First-principles data

SevenNet-0 (machine-learned potential) predicts that Cs2PdHgI5Cl [Fmm2] (remark: doubtful: the cell and its end members may not have kept one structure) has an enthalpy of mixing ΔH_mix from the I4/mmm end members Cs2PdHgCl6 and Cs2PdHgI6 of 3.555 meV atom⁻¹.